Crystal; Space group; Case; Method; Remark; Result
MoCoNi2; F-43m, cubic; -; PBEsol; -; net magnetic moment μ 0.20 μ_B/atom
LuGa3; Pm-3m, cubic; +3% uniaxial deformation along [111]; WC; -; "electronic density of states near the Fermi level (within about 0.2 eV) 0.382 states/eV per atom; ⟨vF⟩ 7.782 10⁵ m/s"
HfGeO4; I-4m2, tetragonal; -; WC; -; calculated band gap 3.24 eV
ordered In0.5Sc0.5N; P3m1, trigonal; external pressure of 6 GPa; PBE; -; static relative permittivity 12.7
NbWN2Br2; Cm, monoclinic; -; MACE-MPA-0 (machine-learned potential); doubtful: it includes the strain energy of another functional's geometry; E_form -0.36 eV atom⁻¹
SbGa3PAs3; Pm, monoclinic; -; PBE+D3(BJ); -; electronic density of states near the Fermi level (within about 0.2 eV) 0.158 states/eV per atom
ordered TiSi0.5Ge0.5; Pmmm, orthorhombic; +1.5% (001) biaxial strain, out-of-plane dimension fixed; PBEsol; -; "mean nearest-neighbor separation 2.657 angstrom; shortest center-to-vertex distance in the Si coordination polyhedron 2.657 angstrom; maximum first-shell bond length around silicon 2.896 angstrom"
ordered Ga0.25Al0.75N; P-43m, cubic; applied [001]–[110] shear of +5.4%; LDA; -; CBM effective mass 0.40 m_0
Ru3O; P-31c, trigonal; -; PBEsol; -; calculated band gap 0.00 eV
TlSrHg2; Fm-3m, cubic; fixed NaSrHg2 cell; PET-OMAD-S (machine-learned potential); without LO-TO splitting; highest phonon wavenumber at q = 0 (without LO–TO splitting) 104 cm⁻¹
ordered GaP0.25As0.75; I-42m, tetragonal; fixed In4PAs3 cell; r2SCAN; -; "mean nearest-neighbor separation 2.595 angstrom; mean distance d_avg of the 4 nearest atoms from the Ga site 2.623 angstrom"
4H-Cu; P63/mmc; +1% uniaxial strain along [11-20]; GFN1-xTB (tight binding); -; lowest zone-center optical phonon frequency (negative if imaginary) 47.59 cm⁻¹
K2PtC2; P-3m1; -; PBEsol; -; lowest zone-center optical phonon frequency (negative if imaginary) 55.31 cm⁻¹
GeSn4C; Imm2, orthorhombic; -; r2SCAN+D3(BJ); -; electronic density of states near the Fermi level (within about 0.2 eV) 0.246 states/eV per atom
Fe2Tl2F7; Imma, orthorhombic; -; r2SCAN; -; net magnetic moment μ 0.05 μ_B/atom
NbMoSe4; Cm, monoclinic; -; r2SCAN+D3(BJ); -; "length of lattice vector a 12.80 angstrom; lattice parameter b 3.389 angstrom; c-axis lattice parameter 5.873 angstrom; density 6.658 g/cm^3; mean nearest-neighbor separation 2.546 angstrom; lattice angle β of the conventional cell 98.86 degrees"